Computed values

silicon (111) surface, initially bare with a (2×2) adatom and rest-atom structure, with 3.9 × 10¹⁴ I atoms/cm² adsorbed, 1.53 nm² surface cell
functional: r2SCAN+rVV10
remark: a rebuilt layer, which a real surface needn't reach
avg. Bader partial charge, added I on 1 Si: -0.52 e
mean I-Si bond length for added iodine bonded to 1 Si: 2.470 Å

interstitial B at the coincidence interface of Pnma NiSi(010) with Ta-terminated WC-type TaN(0001), A = 1.42 nm² per solute, coincidence lattice of 5:19 surface meshes, azimuthal rotation 7.4°, TaN strained by 3.5% and -3%
functional: RPBE
remark: not checked against measurements; an idealized interface, with no sites tried inside the TaN
minimum segregation energy over all sites, referenced to an interstitial site in bulk NiSi (negative = attractive): -2.02 eV

bare TiSi$_{2}$ (001) substrate (C54 phase), surface Ti atom (bonded to 8 Si, and to N of the adsorbate; 0.2 Å above the adsorbate-free surface's top heavy atom; one of 2 alike) beside intact adsorbed ZrCp(NMe2)3, adsorbed at a surface density of 0.64 × 10¹⁴ per cm²
functional: RPBE ΔSCF on r2SCAN+rVV10 geometries
remark: its lab check passed, but had no case like this; the thin slab distorts; the surface is metastable, as it has a lower form; at best metastable, as a reacted form is lower
Ti 2p3/2 core-level shift with respect to the substrate line: 0.72 eV

amorphous indium gallium oxide with an atomic In:Ga ratio of 1:1, In atom (bonded to 6 O at 2.03 to 2.60 Å), quenched structure 5, no defects
functional: HSE06 on r2SCAN geometries
remark: such values missed their lab check, which had only other elements; a learned potential made the glass
quadrupole coupling constant C_Q of ¹¹⁵In: 288 MHz

surface reaction AlH(CH$_{3}$)$_{2}$(ads) → AlH(CH$_{3}$)(ads) + CH$_{3}$(ads) on Al/Rh-terminated RhAl(110) with preadsorbed Rh at a coverage of 15.8 nm⁻², surface cell area 1.01 nm²
functional: harmonic transition-state theory on optB88-vdW//rev-vdW-DF2
remark: the same calculation in rev-vdW-DF2 missed its lab check on clean surfaces' barriers; the barrier may be far too high, as the top wasn't joined to the reactant; no saddle, as the path falls straight to the products
log10 of the probability of reaction per surface impingement from the gas at 300 °C: 0.0

diamond-cubic germanium (space group Fd$\bar{3}$m, no. 227), Va$_\text{Ge}$–P$_\text{Ge}$ complex, at the measured lattice, charge -2, spin 1/2, about Cs symmetry, nucleus: Ge with 4 Ge at 2.45 to 2.46 Å, 4.29 Å from the atom with the most spin, mean of 2 alike
functional: HSE06
remark: probably depends on the cell's size; sensitive to the k-mesh; the isotropic part lacks core polarization
isotropic ⁷³Ge hyperfine constant: -4.84 MHz
b(⁷³Ge) (hyperfine tensor with A∥ = a + 2b): -1.22 MHz

reaction Si$_{3}$H$_{8}$* + Cl* → SiH$_{3}$SiH$_{2}$SiH$_{2}$* + HCl* on Ni/Si-terminated NiSi(010) (axes b < a < c)
functional: harmonic transition-state theory on rev-vdW-DF2
remark: this method missed its lab check on barriers; an adsorbate has partly split
300 °C reverse rate constant per site at unit coverages, log10(k/s⁻¹): 6.7

single Na adatom on the Cu(111) surface
functional: r2SCAN+rVV10
shortest interatomic distance to Cu at the equilibrium adsorption site (lowest in energy): 2.85 Å
height above the topmost atom of the clean surface at the most stable adsorption site: 2.44 Å
Bader charge at the most stable site: 0.83 e
magnitude of the adatom's Hirshfeld magnetic moment (spin only) at the lowest-energy site: 0.00 Bohr magnetons
energy cost of moving from the fcc to the hcp hollow: 0.001 eV